We ran r2SCAN meta-GGA on an O atom (bonded to 3 Ga; 3.54 Å from the defect) at an O vacancy (charge 0; the missing O was bonded to 3 Ga; nearest metals Ga at 1.4 Å, Ga at 1.5 Å, Ga at 2.3 Å, Ga at 2.7 Å and Ga at 3.4 Å) in amorphous In-Ga-O with In:Ga = 1:5 (remark: such values missed their lab check; a learned potential made the glass; includes a lasting rearrangement of the glass) and found that its quadrupole coupling C_Q of ¹⁷O is 6.10 MHz and its field-gradient asymmetry η is 0.46.
When Nb on Si's site in zinc-blende SiGe (F-43m) (an ordered alloy, net spin 1 μB at charge 0 and 2 μB at charge -1) is calculated with DD-r2SCAN (remark: such values missed their lab check), the relaxation energy (charge 0, from the geometry of charge -1) is 0.03 eV, the Huang Rhys factor (charge 0, from the geometry of charge -1) is 1.5, the effective phonon energy (charge 0, along the 0/-1 configuration coordinate) is 20 meV, the relaxation energy (charge -1, from the geometry of charge 0) is 0.03 eV, the Huang Rhys factor (charge -1, from the geometry of charge 0) is 1.6 and the effective phonon energy (charge -1, along the 0/-1 configuration coordinate) is 20 meV.
We ran RPBE//r2SCAN+rVV10 on the reaction F* + H* → HF (ligand's removal by adsorbed hydrogen; following HF → F* + H*) on unpassivated Rh(111) surface (0.99 nm² cell) (remark: not checked against measurements; its electronic state is in doubt; r2SCAN+rVV10's magnetism here may be an artefact) and found that its activation barrier is 0.65 eV and its reverse barrier (from the adsorbed products) is 0.70 eV.
We ran rev-vdW-DF2 on the band of the Si-O stretch of O bonded to Hf and Si (mixed with the antisymmetric Hf-O stretch of O bonded to Hf and Si; the 3rd highest in wavenumber of 3 such; one mode per cell) at the reacting site after the step O-H* + (O)2HfCl2* → (O)3HfCl* + HCl (earlier: HfCl4 binds at O-H and loses Cl as HCl, then the grafted group loses Cl as HCl to another O-H) on amorphous SiO2 with 4.1 OH per nm² (1.5 nm² cell) (remark: not checked against measurements; one small patch, and a learned potential made the glass; the product may have lower forms) and found that its infrared intensity (per cell, field normal to the surface) is 16 km/mol.
When nitrogen substituting for oxygen in amorphous indium gallium zinc oxide (In:Ga:Zn = 2:1:1) (at an O site originally bonded to Ga at 1.83 Å, Ga at 1.88 Å, In at 2.12 Å, Fermi level at the conduction band minimum, against ½N2 and ½O2) is calculated with HSE06 (relaxed in HSE06) (remark: a learned potential made the glass; not checked against measurements, and a related check on crystals missed; one site in one model), the formation energy (charge +1) is 5.31 eV, the formation energy (charge 0) is 4.73 eV and the formation energy (charge -1) is 3.89 eV.
When an O atom (bonded to 2 In and 2 Zn at 1.99 to 2.31 Å) in a-InGaZnO4 at a low density of 4.75 g/cm³ (defect-free, quenched sample 3) is calculated with HSE06 on r2SCAN geometries (remark: such values missed their lab check; a learned potential made the glass), the quadrupole coupling C_Q of ¹⁷O is 2.39 MHz.
When a C atom (in C8H11O2Si; bonded to 3 H and O; one of 2 alike) of the adsorbed product of the step O-H* + SiPh(OMe)3 → O-SiPh(OMe)2* + MeOH on hydroxylated α-Al2O3(0001), with 15.3 bridging OH per nm² (coverage 0.73 per nm²) is calculated with HSE06 ΔSCF on r2SCAN+rVV10 geometries (remark: not checked against measurements; the product may have lower forms), the core-level C 1s binding-energy shift (relative to C bonded to 3 H and O in gaseous SiPh(OMe)3) is -0.97 eV.
We ran r2SCAN on HSE06 geometries on Fe on Hf's site in HfZrO4 (Pc) (polar orthorhombic phase, Hf and Zr in alternate (001) planes, charge 0, spin 3, about C1 symmetry, nucleus: Zr with 7 O at 2.02 to 2.29 Å, 3.69 Å from the atom with the most spin) (remark: not checked against measurements; a lower, rearranged state exists) and found that its quadrupole coupling eQVzz/h of ⁹¹Zr is 21.5 MHz.
We ran PBEsol on HSE06 geometries on a complex of an O vacancy defect and a Ti dopant on a Hf site (Vac_O–Ti_Hf) in monoclinic hafnium oxide (charge -2, spin 1, on the O site with 4 Hf at a mean 2.20 Å, about C1 symmetry, nucleus: O with 2 Hf at 1.98 to 2.04 Å and 1 Ti at 2.17 Å, 2.17 Å from the atom with the most spin) (remark: the sign means little, as η is near 1) and found that its quadrupole coupling eQVzz/h of ¹⁷O is 0.60 MHz.
When the gas-phase reaction Zr(CH3O)(MeCp)2(CH3) → Zr(HCHO)(MeCp)2 + CH4 is calculated with ωB97M-V//PBE0-D3(BJ) (remark: this method missed its lab check on main-group barriers), the activation enthalpy at 298 K (one step) is 144.4 kJ/mol.
We ran harmonic transition-state theory on r2SCAN+rVV10//rev-vdW-DF2 on the reaction Ru(EtCp)(dmpd)* → Ru(dmpd)* + (EtCp)* on Ru(0001) precovered with 10.1 H per nm² (1.59 nm² cell, dmpd: 2,4-dimethylpentadienyl) (remark: the same calculation in rev-vdW-DF2 missed its lab check on clean surfaces' barriers; the layer rearranges into a higher form than its reference, and a lower one may exist; the search may have missed a lower arrangement of the layer; DFT didn't follow the whole path; the saddle is mainly another motion than the bond's breaking; may be too fast, as any rise to the separated fragments isn't counted) and found that its log10 of the forward rate constant in s⁻¹ (200 °C) is -3.0, its log10 of the forward rate constant in s⁻¹ (300 °C) is -0.2 and its log10 of the forward rate constant in s⁻¹ (400 °C) is 1.7.
When bis(ethylcyclopentadienyl)ruthenium adsorbed on a full inhibitor layer of butanoic acid (bound by nPrCOOH + NH2* → C4H7O2* + NH3; 4.3 per nm²), less one molecule per cell, on a-Si3N4 with an areal density of 4.3 per nm² for NH2 and 4.3 per nm² for NH (1.16 nm² cell) is calculated with r2SCAN+rVV10 (remark: not checked against measurements; one patch of a glass that a learned potential made; the slab has a lower form), the molecular adsorption energy (negative if bound) is -0.79 eV.